Computed values

At the r2SCAN with HSE06 band edges level, scandium incorporated on the hafnium sublattice in Ag2F6Hf [P-62m] (in the growth environment that most promotes this defect) (remark: further charges may be stable) shows a formation energy with Fermi level at valence band top (charge 0) of 0.05 eV and a formation energy with Fermi level at valence band top (charge -1) of 1.94 eV. According to r2SCAN with HSE06 band edges, fluorine incorporated on the oxygen sublattice in O2Sb2Se3Sr2 [C2/m] (in the growth environment that most promotes this defect) (remark: further charges may be stable; By its imaginary polar vibration the perfect crystal would distort at 0 K, and these numbers are for the undistorted form) has a formation energy with Fermi level at valence band top (charge +1) of 0.42 eV. At the r2SCAN with HSE06 band edges level, Fe on Sb's site in LaPdSbO6 [P312] (in equilibrium with the phases into which the crystal would decompose) shows a formation energy with Fermi level at valence band top (charge +1) of -0.16 eV, a formation energy with Fermi level at valence band top (charge 0) of 0.78 eV, a formation energy with Fermi level at valence band top (charge -1) of 3.19 eV, a formation energy with Fermi level at valence band top (charge -2) of 5.91 eV and a formation energy with Fermi level at valence band top (charge -3) of 10.02 eV. At the r2SCAN with HSE06 band edges level, Nb on Zr's site in Ca2HfZrO6 [P21/c] (in the growth that favours it most) (remark: further charges may be stable) shows a formation energy with Fermi level at valence band top (charge +1) of -3.88 eV, a formation energy with Fermi level at valence band top (charge 0) of 0.66 eV, a formation energy with Fermi level at valence band top (charge -1) of 5.65 eV, a formation energy with Fermi level at valence band top (charge -2) of 11.21 eV and a formation energy with Fermi level at valence band top (charge -3) of 17.90 eV. According to r2SCAN with HSE06 band edges, cobalt incorporated on the germanium sublattice in pseudowollastonite-type barium germanate (Wyckoff site 8f, x = 0.12, y = 0.46, z = 0.25, optimal growth conditions for forming this defect) has a formation energy with Fermi level at valence band top (charge +1) of -0.29 eV and a formation energy with Fermi level at valence band top (charge 0) of 0.97 eV. According to r2SCAN with HSE06 band edges, an indium-on-vanadium antisite in indium vanadate-III (in the growth environment that most promotes this defect) has a formation energy with Fermi level at valence band top (charge +4) of -0.39 eV. According to r2SCAN with HSE06 band edges, zirconium incorporated on the lanthanum sublattice in ZrCuSiAs-type AsLaOZn (in the growth environment that most promotes this defect) (remark: further charges may be stable) has a formation energy with Fermi level at valence band top (charge +1) of -0.19 eV. According to r2SCAN with HSE06 band edges, a scandium-on-lanthanum antisite in orthorhombic lanthanum scandate [Pnma] (in the growth environment that most promotes this defect) has a formation energy with Fermi level at valence band top (charge +1) of 0.65 eV and a formation energy with Fermi level at valence band top (charge 0) of 1.32 eV.